Calculated properties

DFT (PBE) predicts that hexagonal perovskite CsMgCl3 (-0.75% uniaxial strain along [0001]) has an ε_s of 8.8.